Calculated properties

Q: What does HSE06-D3(BJ)//r2SCAN+rVV10 give for the reaction SiH4(g) + Cl* → H* + SiH3Cl(g) (exchange with a surface group; the two bonds swap partners) at a surface Si atom on Cl-covered Si(111) (1.15 nm² cell) (remark: not checked against measurements)?
A: The activation energy from the adsorbed state is 2.03 eV, the apparent activation energy (TS relative to the separated reactants) is 1.85 eV, the backward barrier from the adsorbed products is 2.16 eV and the overall energy barrier including desorption (largest rise from any state to a later one) is 2.03 eV.

Q: What does rev-vdW-DF2//r2SCAN+rVV10 give for the reaction N-H* + Ge2H6 → N-GeH2(GeH3)* + H2 on amorphous Si3N4 film surface with NH2 and NH site densities of 4.3 and 4.3 nm⁻², respectively (lateral cell area: 1.16 nm²) (remark: r2SCAN+rVV10 missed its lab check on barriers; its edge-sharing tetrahedra may be unusually reactive; one patch of a glass that a learned potential made; the slab has a lower form)?
A: The activation barrier from the adsorbed state is 1.78 eV and the apparent barrier (transition state vs. separated reactants) is 1.36 eV.

Task: estimate the HSE06-D3(BJ)//r2SCAN+rVV10 result for the reaction [C6H6N]* + MoOCl4 → Cl* + [C6H6N]MoOCl3 at a full inhibitor layer of aniline (bound by aniline + OH* → C6H6N* + H2O; 4.5 per nm²) on amorphous Al2O3 with 7.2 OH/nm² (lateral cell area: 1.11 nm²) (remark: not checked against measurements; a higher saddle may lie on the way; from a constrained structure, not a true saddle; its electronic state is in doubt; one patch of a glass that a learned potential made; the adsorbed precursor is ionized, so this holds only at about one per cell; the constraint may raise the top; the slab has a lower form).
Answer: activation barrier from the adsorbed state 3.31 eV

Q: What does HSE06-D3(BJ)//r2SCAN+rVV10 give for the reaction Ge2H6(g) → GeH3* + GeH3* (dissociative adsorption; the two halves go to facing atoms of two dimer rows) at whichever two nearby dimer atoms give the lowest path (bare Ge and bare Ge) on clean Ge(001)-(2×1) surface (2.56 nm² slab cell) (remark: r2SCAN+rVV10 missed its lab check on barriers)?
A: The activation energy from the adsorbed state is 0.56 eV, the apparent activation energy (TS relative to the separated reactants) is -0.23 eV, the ΔE‡_rev is 1.45 eV and the energetic span δE, max(E_j − E_i) with state j after state i is 0.56 eV.

Task: estimate the RPBE//r2SCAN+rVV10 result for the reaction Cl* + H* → HCl(g) (recombinative desorption) at facing atoms of two dimer rows (Ge-Cl and Ge-H) on otherwise clean Si(001)-2×1 (2.36 nm² cell) (remark: r2SCAN+rVV10 missed its lab check on barriers; a state with two lone dangling bonds may have a lower, spin-polarized form).
Answer: energy barrier 1.12 eV, backward barrier from the adsorbed products 0.19 eV and overall energy barrier including desorption (largest rise from any state to a later one) 1.12 eV

Q: What does ωB97M-V//r2SCAN+rVV10 with a CCSD(T) cluster correction give for the reaction O-H* + SiMe3(NMe2) → O-SiMe3* + HNMe2 (first ligand exchange) on amorphous SiO2 with 4.1 OH per nm² (1.45 nm² cell) (remark: r2SCAN+rVV10 missed its lab check on barriers; a barrierless path may exist; a higher saddle may lie on the way; one patch of a glass that a learned potential made; the saddle covers only a later part of the step)?
A: The activation energy relative to the initial point of the path is 0.69 eV, the apparent activation energy (TS relative to the separated reactants) is -0.66 eV, the backward barrier from the adsorbed products is 0.88 eV and the overall energy barrier including desorption (largest rise from any state to a later one) is 0.69 eV.

Q: What does r2SCAN+rVV10 give for the etch step Br2(g) → Br (on 1 Hf and 1 O) + Br (on 2 Hf) (Br2 breaking its Br-Br bond) on uncovered monoclinic HfO2 (001) (lateral cell area of 1.06 nm²) (remark: not checked against measurements; a higher saddle may lie on the way; the saddle covers only a later part of the step; the surface is metastable, as it has a lower form)?
A: The activation energy from the adsorbed state is 0.53 eV and the energy of the transition state relative to the isolated reactants is -1.12 eV.

Q: What does rev-vdW-DF2//r2SCAN+rVV10 give for the etch step *W + *OH + HF(g) → *W-F + H2O(g) (HF turning OH into H2O; once the site has reacted with 1 HF) on W(110), with half a layer of O in threefold hollows (2×1) (lateral cell area of 1.13 nm²) (remark: not checked against measurements)?
A: The activation energy from the adsorbed state is 0.44 eV, the energy of the transition state relative to the isolated reactants is -0.12 eV and the backward barrier from the adsorbed product state is 0.49 eV.

Task: estimate the HSE06-D3(BJ)//r2SCAN+rVV10 result for the reaction C2H2(g) → C2H2* (addition to dangling bonds; one C atom bonds to the bare site) at a bare Si atom on otherwise hydrogen-covered 4H-SiC(11-20) (co-adsorbed H on an adjacent C, slab supercell with 1.07 nm² surface area per side) (remark: r2SCAN+rVV10 missed its lab check on barriers; the saddle covers only part of the step; the saddle may be that of another motion).
Answer: activation energy relative to the initial point of the path 0.06 eV and apparent activation energy (TS relative to the separated reactants) -0.16 eV

Q: What does RPBE//r2SCAN+rVV10 give for the reaction Ga(CH3)2* → GaCH3* + CH3* (decomposition of an adsorbed fragment; the group's CH3 moves to a surface Ga atom that is two bonds from its site, and its Ga atom bonds to a surface As atom that is bonded to its site) at a threefold atom at the trench's edge and the dimer atom that it bears (Ga-CH3 and As-Ga(CH3)2) on otherwise clean GaAs(001)-β2(2×4) (2.55 nm² cell) (remark: r2SCAN+rVV10 missed its lab check on barriers; the surface rearranged as it relaxed)?
A: The energy barrier is 1.32 eV and the ΔE‡_rev is 0.99 eV.

Task: estimate the rev-vdW-DF2//r2SCAN+rVV10 result for the reaction CoCp2 → Co(C5H5)* + C5H5* (CoCp2 = bis(cyclopentadienyl)cobalt) on Cu2O(100) with bridging OH at an areal density of 5.6/nm², standing in for copper's native oxide (lateral cell area: 1.43 nm²) (remark: r2SCAN+rVV10 missed its lab check on barriers; a higher saddle may lie on the way; a lower path may exist; a spin crossing wasn't calculated; its electronic state is in doubt).
Answer: activation barrier from the adsorbed state 2.36 eV and apparent barrier (transition state vs. separated reactants) 1.75 eV

Q: What does RPBE//r2SCAN+rVV10 give for the etch step *Al + *NH2 + HF(g) → *Al-F + NH3(g) (HF turning NH2 into NH3) on AlN(0001) face with θ_NH2 = 3/4 and θ_NH3 = 1/4 on the topmost Al sites (periodic slab with a lateral area of 1.00 nm²) (remark: not checked against measurements; a higher saddle may lie on the way; the polar slab has an unscreened field; the saddle covers only a later part of the step)?
A: The barrier height above the first point on the reaction path is 2.00 eV and the E(TS) − E(separated reactants) is 1.50 eV.